Computed values

HSE06 hybrid DFT run on wurtzite-derived WZn3N4 finished: band strength A of the most intense infrared absorption with the HSE06 hybrid functional = 2043 km/mol per formula unit, volume-normalized sum of all IR mode intensities calculated with HSE06 = 84.38 km/mol per Å³, HSE06 IR intensity ratio I_max/ΣI = 25 %, ω_max(Γ) in HSE06 without LO-TO splitting = 917 cm^-1